KBaGaO3 in C2/m; HLE16 (remark: doubtful); orientationally averaged effective hole mass (harmonic average) 3.330 m_0
As3S6Sc in R3m; rVV10; orientationally averaged effective hole mass (harmonic average) 0.835 m_0
Ba4CaS5 in I4/mmm; LMBJ; orientationally averaged effective hole mass (harmonic average) 0.901 m_0
Al2GaIn3N6 in P3m1; DFT-r2SCAN; orientationally averaged effective hole mass (harmonic average) 0.495 m_0